## hydroxylated α-Al2O3(0001), with 15.3 bridging OH per nm², C atom (bonded to 2 H, C and In; one of 3 alike) of intact adsorbed InEt3, coverage 0.73 per nm²
HSE06 ΔSCF on r2SCAN+rVV10 geometries results
remark: not checked against measurements
core-level C 1s binding-energy shift (relative to C bonded to 2 H, C and In in gaseous InEt3): -1.37 eV

## surface-hydroxylated m-ZrO2(-111) (4.5 OH_br/nm²), C atom (in C5H9O2; bonded to 3 H and C; one of 3 alike) of reacted tBuCOOH (split into C5H9O2 (on Zr) and H (on O)), adsorption density 0.75 nm⁻²
PBEsol ΔSCF on r2SCAN+rVV10 geometries results
remark: not checked against measurements; other products may be lower
core-level C 1s binding-energy shift (relative to C bonded to 3 H and C in gaseous tBuCOOH): -0.94 eV

## Si(100)-p(2×2) (clean, buckled dimers), C atom (bonded to 2 H, C and Al; C-C 1.53 Å, C-Al 1.99 Å; one of 2 alike) of intact adsorbed AlEt3, adsorption density 0.85 nm⁻²
PBEsol ΔSCF on r2SCAN+rVV10 geometries results
remark: not checked against measurements; at best metastable, as a reacted form is lower
ΔBE(C 1s) vs. C bonded to 2 H, C and Al in AlEt3(g): -1.45 eV

## pristine (-111) facet of m-HfO2, C atom (in C9H24HfN3; bonded to 3 H and N; C-N 1.48 Å; one of 2 alike) of the adsorbed product of the step Hf(NEtMe)4 → Hf(NEtMe)3* + NEtMe*, adsorption density 0.76 nm⁻²
PBEsol ΔSCF on r2SCAN+rVV10 geometries results
remark: not checked against measurements; the product may have lower forms
binding-energy offset of the C 1s photoemission line from that of C bonded to one N and 3 H in Hf(NMeEt)4 gas: -0.02 eV

## Ge(100)-p(2×2) (clean, buckled dimers), C atom (in C9H24HfN3; bonded to 2 H, N and C; one of 3 alike) of the adsorbed product of the step Hf(NEtMe)4 → Hf(NEtMe)3* + NEtMe*, adsorption density 0.78 nm⁻²
HSE06 ΔSCF on r2SCAN+rVV10 geometries results
remark: not checked against measurements; the product may have lower forms
C 1s chemical shift referenced to the carbon atom bonded to 2 H, N and C in the free tetrakis(ethylmethylamido)hafnium molecule: -0.08 eV

## bare Co(0001), C atom (bonded to O and Mo; one of 3 alike) of intact adsorbed Mo(CO)6, coverage 1.19 per nm²
r2SCAN ΔSCF on r2SCAN+rVV10 geometries results
remark: not checked against measurements; at best metastable, as a reacted form is lower
chemical shift ΔEb of the C 1s photoelectron line after adding the work function of the surface without adsorbates, taking C attached to O and Mo in gas-phase Mo hexacarbonyl as zero: -2.54 eV
initial-state part of the C 1s shift (relative to C bonded to O and Mo in gaseous hexacarbonylmolybdenum, after adding the adsorbate-free surface's work function): 0.04 eV
final-state (screening) part of the C 1s shift (relative to C bonded to O and Mo in gaseous hexacarbonylmolybdenum, after adding the adsorbate-free surface's work function): -2.58 eV

## clean amorphous InGaZnO4, C atom (bonded to 2 H, O and C; C-O 1.41 Å, C-C 1.51 Å; one of 3 alike) of intact adsorbed Si(OEt)4, adsorption density 0.86 nm⁻²
r2SCAN ΔSCF on r2SCAN+rVV10 geometries results
remark: not checked against measurements; one small patch, and a learned potential made the glass; at best metastable, as a reacted form is lower
core-level C 1s binding-energy shift (relative to C bonded to 2 H, O and C in gaseous Si(OEt)4): -0.03 eV
initial-state part of the C 1s shift (relative to C bonded to 2 H, O and C in gaseous Si(OEt)4): 0.95 eV
final-state (screening) part of the C 1s shift (relative to C bonded to 2 H, O and C in gaseous Si(OEt)4): -0.98 eV

## amorphous SiO2 surface at a coverage of 4.1 OH per nm², C atom (in C7H18NSi, which has no bond to the surface; bonded to 2 H, N and C; one of 2 alike) of reacted trimethyl(pyrrolidino)silane (turned into C7H18NSi (with H from the slab, with no bond to the surface)), adsorption density 0.69 nm⁻²
r2SCAN ΔSCF on r2SCAN+rVV10 geometries results
remark: not checked against measurements; one small patch, and a learned potential made the glass; the surface is metastable, as it has a lower form; other products may be lower
core-level C 1s binding-energy shift (relative to C bonded to 2 H, N and C in gaseous SiMe3(NC4H8)): 0.70 eV
initial-state part of the C 1s shift (relative to C bonded to 2 H, N and C in gaseous SiMe3(NC4H8)): 1.40 eV
final-state (screening) part of the C 1s shift (relative to C bonded to 2 H, N and C in gaseous SiMe3(NC4H8)): -0.70 eV

## Ir(111), with a quarter layer of O in fcc hollows (2×2), C atom (bonded to 3 H and C; one of 2 alike) of intact adsorbed acetylacetone (enol), coverage 0.98 per nm²
RPBE ΔSCF on r2SCAN+rVV10 geometries results
remark: not checked against measurements; a bond of the surface opens
core-level C 1s binding-energy shift (relative to C bonded to 3 H and C in gaseous Hacac, 1.49 Å from its heavy neighbour, after adding the adsorbate-free surface's work function): -1.40 eV

## clean Mo(110), C atom (in C5H13O2Si; bonded to 2 H and 2 C) of reacted Si(nPr)(OMe)3 (split into C5H13O2Si (on Mo) and CH3O (on Mo)), adsorption density 0.65 nm⁻²
RPBE ΔSCF on r2SCAN+rVV10 geometries results
remark: not checked against measurements; other products may be lower
core-level C 1s binding-energy shift (relative to C bonded to 2 H and 2 C in gaseous Si(nPr)(OMe)3, after adding the adsorbate-free surface's work function): -1.01 eV

## Si0.5Ge0.5(100)-(2×1), with one H on each dimer atom, C atom (in CH3O2; bonded to 2 H and 2 O) of reacted HCOOH (turned into CH3O2 (with H from the slab, on Si)), coverage 0.82 per nm²
r2SCAN ΔSCF on r2SCAN+rVV10 geometries results
remark: not checked against measurements; one random arrangement of the alloy; other products may be lower
C 1s BE relative to that of C coordinated to H and 2 O in HCOOH vapor: -3.22 eV
initial-state part of the C 1s shift (relative to C bonded to H and 2 O in gaseous HCOOH): -0.81 eV
final-state (screening) part of the C 1s shift (relative to C bonded to H and 2 O in gaseous HCOOH): -2.41 eV

## cubic diamond (C), complex formed by O at a substitutional site and O at a substitutional site, charge +2, atom: C with 3 C at 1.51 to 1.53 Å and 1 O at 1.53 Å, 1.5 Å from the defect
PBEsol ΔSCF on r2SCAN geometries results
remark: such values missed their lab check
C 1s core-level shift relative to the perfect crystal: 3.35 eV